crystal, symmetry, system, theory, remark, result
Li2PtAl, F-43m, "(110) surface, 12.7 Å film", r²SCAN, -, density of states N(E) averaged over approximately EF ± 0.2 eV 0.360 states/eV per atom
Bi2 Hg1 Sn2(100) surface, #2, t_film = 8.8 Å, HSE06, doubtful, density of states N(E) averaged over approximately EF ± 0.2 eV 0.367 states/eV per atom
Hf4 Mg1 N5(110) surface, #87, t_film = 10.0 Å, v2-sregTM, -, density of states N(E) averaged over approximately EF ± 0.2 eV 0.374 states/eV per atom
C2 Ge1 Si3(010) surface, #8, t_film = 9.3 Å, LDA, -, density of states N(E) averaged over approximately EF ± 0.2 eV 0.233 states/eV per atom
Al5 P1 Ru6(001) surface, #71, t_film = 6.3 Å, HSE06, -, density of states N(E) averaged over approximately EF ± 0.2 eV 0.433 states/eV per atom
Au1 La2 Rh2(110) surface, #65, t_film = 3.8 Å, r2SCAN+SOC, -, density of states N(E) averaged over approximately EF ± 0.2 eV 0.646 states/eV per atom
Ti5Rh4Pt, P4/mmm, "(110) surface, 8.2 Å film", WC, -, density of states N(E) averaged over approximately EF ± 0.2 eV 1.092 states/eV per atom
Pt1 Te5, #10, -, r²SCAN, -, density of states N(E) averaged over approximately EF ± 0.2 eV 0.219 states/eV per atom
Mo1 Pd1 Ti1 Zr1(110) surface, #216, t_film = 6.8 Å, HSE06, -, density of states N(E) averaged over approximately EF ± 0.2 eV 0.666 states/eV per atom
C5 O1 Ti6(010) surface, #12, t_film = 9.1 Å, r²SCAN, -, density of states N(E) averaged over approximately EF ± 0.2 eV 0.443 states/eV per atom
Co1 Ti2, #139, -, BLYP, -, density of states N(E) averaged over approximately EF ± 0.2 eV 0.867 states/eV per atom; mean Fermi speed 2.798 10⁵ m/s; spin polarization around the Fermi energy 5.06 %; maximum local spin moment 0.246 μ_B
Ru1 V2(101̄0) surface, #164, t_film = 10.9 Å, r2SCAN+D3(BJ)-ATM+SOC, -, density of states N(E) averaged over approximately EF ± 0.2 eV 0.847 states/eV per atom
Sc4 Si1 Zn3(101̄0) surface, #166, t_film = 6.7 Å, r2SCAN+D3(BJ), -, density of states N(E) averaged over approximately EF ± 0.2 eV 0.792 states/eV per atom
Au4 Cu1, #139, -, PBEsol, -, density of states N(E) averaged over approximately EF ± 0.2 eV 0.272 states/eV per atom; Hill-averaged shear modulus GH 28.15 GPa; polycrystalline Young's modulus (Hill) 80.14 GPa; Hill-averaged Poisson ratio 0.423; longitudinal acoustic velocity (polycrystalline average) 3.447 km s⁻¹; polycrystalline transverse sound velocity 1.258 km s⁻¹
MgNi2In, P63/mmc, "(10-10) surface, 11.1 Å film", HSE06, -, density of states N(E) averaged over approximately EF ± 0.2 eV 0.480 states/eV per atom
Mn1 Sn2 Te4, #12, -, r²SCAN, -, density of states N(E) averaged over approximately EF ± 0.2 eV 0.340 states/eV per atom; spin polarization around the Fermi energy 6.75 %; maximum local spin moment 3.959 μ_B